crystal; system; theory; remark; highest occupied energy level in the top half of the slab with respect to vacuum [eV]; E_LUMO − E_vac for the upper half of the slab [eV]
reconstructed, F-bearing fluorinated monoclinic HfO2(-111) after substitution of F for O (2.3 O sites per nm², 2 F per site); 1.31 nm² slab cell; HSE06//r²SCAN+rVV10; a rebuilt layer, which a real surface needn't reach; -10.09; -3.30